Computed values

With r2SCAN meta-GGA, we obtain for monoclinic Ga2Pd5Mg12 [C2/m, #12] a density of states at the Fermi energy of 0.32 per eV per atom.
With r2SCAN meta-GGA, we obtain for rhombohedral Ni15Fe2La2 [R-3m, #166] a density of states at the Fermi energy of 0.88 per eV per atom.
Calculations on tetragonal Ga4AgBa2Ge3 [P-4m2, #115] with r2SCAN meta-GGA yield a density of states at the Fermi energy of 0.37 per eV per atom.
With r2SCAN meta-GGA, we obtain for tetragonal Pd12FeTi3 [P4/mmm, #123] a density of states at the Fermi energy of 0.13 per eV per atom.